| compound | case | functional | remark | mean initial-state O 1s binding-energy shift (relative to the same atoms without the defect) [eV] |
|---|---|---|---|---|
| a-InGaZnO4 model prepared by cooling at 3 K/ps | 13 O atoms (those within 4 Å of the defect) at interstitial H (charge -1; as H on metal; nearest metals Zn at 1.7 Å, Ga at 1.8 Å, Ga at 3.0 Å, Zn at 3.3 Å and Ga at 3.3 Å) | r2SCAN meta-GGA | not checked against measurements; a learned potential made the glass; usually not the lowest form at this charge; includes a lasting rearrangement of the glass; without the cell's charged background, about 0.2 eV higher per unit of positive charge | -0.16 |